DFT results

LAK on r²SCAN geometries run on amorphous indium zinc oxide with an atomic In:Zn ratio of 2:1, In atom (bonded to 5 O; 3.90 Å from the defect) at interstitial H (charge -1; as H on metal; nearest metals Zn at 1.7 Å, In at 2.0 Å, Zn at 2.5 Å, In at 3.1 Å and In at 3.3 Å) (remark: such values missed their lab check, which had only other elements; a learned potential made the glass; usually not the lowest form at this charge; includes a lasting rearrangement of the glass) finished: C_Q(¹¹⁵In) = 188 MHz